Calculated properties

With PW91, we obtain for trigonal Zn2SSe (P3m1) a mean atomic volume of 22 Å3/atom. With TPSS, we obtain for rhombohedral Al3InO6 (R3) (biaxially strained by +1.5% in the (10-10) plane) a conduction-band effective mass of 0.33 m₀.